GaAs + 40% GaP (dopants: Be 10^17.9/cm³ and Sb 10^20.5/cm³, growth conditions: 1000 °C and anion share 0.5) | HSE (33% exact exchange) with charged-cell correction | acceptor binding energy 0.0280 eV